First-principles data

r2SCAN meta-GGA gives cleavage on the (111) plane of GaAs (F-43m) (cut between atomic planes 2.46 Å apart, with Ga outermost on one side and As on the other) (remark: not checked against measurements) a critical cleavage stress σ_c for rigid separation of 17.0 GPa and an opening δ at σ_max of 0.6 Å.
r2SCAN meta-GGA predicts that brittle cleavage on a (01-12) plane containing an interstitial hydrogen layer in LiTaO3 (No. 161) (LiNbO3 structure type, H coverage 7.12 nm⁻² (2 per primitive cell of the plane), neutral supercell, cut at a 1.03 Å interplanar gap, Li and O terminations) (remark: not checked against measurements) has a critical cleavage stress σ_c for rigid separation of 17.2 GPa and a change in peak cohesive stress (σ_max − σ_max,pure)/σ_max,pure of -29.2 %.